compound  symmetry  functional  surface energy of the lowest termination of the easiest face [J/m²]
Sc3ZrN4  Cmmm  DFT (PBEsol)  1.43